Compound & Space group & System & Method & Remark & Result \\
\hline
DyNbO4 & I41/a & interstitial Cl & the study of a defect in HSE06 (with r2SCAN's lattice and size correction) & 4f levels left out & defect's donor level by HSE06, below the conduction-band bottom 3.53 eV; defect's acceptor level by HSE06, above the valence-band top 2.02 eV; defect's deepest level by HSE06, from the nearer band edge 2.02 eV \\
MoScB$_{4}$ & Immm & - & r²SCAN & - & volume 9.1 Å³ per atom \\
Ta5N6 & P63/mcm & - & GGA-PBEsol & - & shear modulus 184 GPa; Young's modulus 461 GPa \\
NbSn & P213 & (100) surface & r²SCAN & - & surface energy 1.32 J/m² \\